Calculated properties

r²SCAN+rVV10 shifted to the HSE06 gap predicts that Rb3LaCe2S6 (C2/m) has a refractive index at 589 nm (perpendicular to the ab plane) of 1.97, a refractive index at 589 nm (along a) of 2.08 and a refractive index at 589 nm (along b) of 2.08. r²SCAN+U shifted to the HSE06 gap gives Ti₁₉O₃₀ (P1) a refractive index at 589 nm (at 27° from c) of 2.79, a refractive index at 589 nm (at 30° from b) of 2.73 and a refractive index at 589 nm (at 24° from a) of 3.09. r²SCAN shifted to the HSE06 gap+SOC gives KNa₂SbBr₆ (R3) a refractive index at 589 nm (across c) of 2.06 and a refractive index at 589 nm (along c) of 2.04. r²SCAN+rVV10 shifted to the HSE06 gap gives Sr2BiInTe5 (Cmc21) a refractive index at 589 nm (along a) of 4.67, a refractive index at 589 nm (along b) of 3.65 and a refractive index at 589 nm (along c) of 4.19. r²SCAN shifted to the HSE06 gap predicts that CaInAlF₆ (P312) has a refractive index at 589 nm (across c) of 1.57 and a refractive index at 589 nm (along c) of 1.55. r²SCAN+U shifted to the HSE06 gap predicts that Al₃CrO₆ (Pc) has a refractive index at 589 nm (along a) of 1.85, a refractive index at 589 nm (along b) of 1.85 and a refractive index at 589 nm (perpendicular to the ab plane) of 1.87. r²SCAN shifted to the HSE06 gap predicts that Cs3B6H12S4Br (P63mc) has a refractive index at 589 nm (across c) of 1.80 and a refractive index at 589 nm (along c) of 1.81. r²SCAN+rVV10 shifted to the HSE06 gap gives C₁₀H₅FN₂ (P1̄) a refractive index at 589 nm (at 21° from b) of 1.53, a refractive index at 589 nm (at 19° from a) of 1.94 and a refractive index at 589 nm (at 48° from c) of 2.54.